Calculated properties

Formula & System & Method & Wiberg bond index (WBI) for the incipient Hf–Cl bond \\
\hline
first transition state in the aqueous cleavage of the Hf-O bond of Hf(OH)3-OSi(OH)3 (a cluster model of a silicate of Hf) by HCl & 3 further explicit waters, etchant at 1 mol/L, its parts already together, a path on which the metal first binds the new group; at this point: Hf-Cl forms & ωB97M-V/SMD//B3LYP-D4 & 0.20 \\